Computed values

The (110) surface of Ta4WMo5 (P4/mmm) (4.5-Å-thick slab) was studied in HSE, where its calculated bandgap equals 0.0 eV.
Within HSE, a (110) film of Mn4FePtNi4 (approximately 9 Å thick, indexed in the ordered unit cell, with Cr on the outermost Mn sites) is found to have a calculated bandgap of 0.0 eV.
The (110) surface of Y3Zn2Ga (P4/mmm) (7.5-Å-thick slab) was studied in r²SCAN, where its calculated bandgap equals 0.0 eV.
The (110) surface of Ru2RhAl3 (P4/mmm) (6.3 Å film) was studied in HISS+SOC, where its calculated bandgap equals 0.0 eV.